Calculated properties

With one-shot HSE06 on r2SCAN+rVV10 orbitals and geometries, we obtain for a freestanding ZrO2 membrane with (010) faces and 6 cation layers, derived from the polar oIII polymorph (Pca2_1) (polar axis c, 2 by 1 supercell, bare, Ge_Zr doping at 1 per 54 Å² cell, dopants in the subsurface cation layer) (remark: not checked against measurements) an E_sol (from rutile GeO2, releasing m-ZrO2) of -0.042 eV per Ge.